Computed values

formula; symmetry; functional; field gradient Vzz (Pt) [×10²¹ V/m²]; field gradient's asymmetry (Pt)
Mg-Pt-Zn compound Mg2Pt2Zn3; No. 12; r²SCAN; 14.1; 0.63